Crystal & Case & Functional & Remark & Result \\
\hline
amorphous InGaZnO4 with 6.9 OH per nm² & surface Zn atom (bonded to 4 O; 1.9 Å below the adsorbate-free surface's top heavy atom) beside reacted SiCl4 (split into Cl3Si (on O) and Cl (on Ga)), coverage 0.86 per nm² & PBEsol ΔSCF on r²SCAN+rVV10 geometries & its lab check passed, but had no case like this; one small patch, and a learned potential made the glass; the surface is metastable, as it has a lower form; other products may be lower & core-level Zn 2p3/2 binding-energy shift (relative to the substrate's own line) 0.26 eV \\
OH-terminated amorphous SiO$_{2}$ (4.1 OH nm⁻²) & reaction [CHO2]* + Ru(EtCp)2 → EtCp* + [CHO2]Ru(EtCp) (Ru(EtCp)2 = bis(ethylcyclopentadienyl)ruthenium) at a full inhibitor layer of HCOOH (bound by HCOOH + OH* → CHO2* + H2O; 4.1 per nm²), 1.45 nm² supercell & optB88-vdW//r²SCAN+rVV10 & not checked against measurements; from a constrained structure, not a true saddle; one patch of a glass that a learned potential made; the slab has a lower form & transition-state energy (relative to the separated reactants) 2.11 eV; activation barrier (from the adsorbed state) 3.17 eV \\
reaction Ru(cyclo[CH2CHCHCHCHCH])* → Ru* + cyclo[CH2CHCHCHCHCH]* on Ru(0001) precovered with 9.8 O per nm² & surface cell area 1.02 nm² & optB88-vdW//rev-vdW-DF2 & the same calculation in rev-vdW-DF2 missed its lab check on clean surfaces' barriers; the barrier may be too high, as the path starts above the reactants' lowest state; the layer rearranges into a higher form than its reference, and a lower one may exist; the clean surface's value is doubtful; DFT didn't follow the whole path; it binds differently on the clean surface & energy of the transition state less that on the clean surface, both relative to the gas 2.28 eV \\
acetylacetone (enol) adsorbed on hydroxylated monoclinic HfO2(-111), with 2.3 terminal OH and 2.3 bridging OH per nm² & coverage 0.76 per nm², reacted: split into C5H7O2 (on Hf) and H (on O), 1 O-H bond opened & rev-vdW-DF2//r²SCAN+rVV10 & not checked against measurements; other products may be lower & reactive adsorption energy from the gas (negative if exothermic) -1.68 eV \\